Simulation summary

Mn solute atom in the Σ9 (114)/[1-10] symmetric tilt GB of face-centred cubic Ir, Ir-site substitution, d = 3.0 Å from the GB plane, GB area per solute 1.25 nm² / DFT (r2SCAN) (remark: this method missed its lab check) / energy change on moving the solute from a substitutional site in bulk Ir to the segregation site -0.13 eV